1. LaAuS2 [C2/m]: r2SCAN calculated band gap Eg 1.88 eV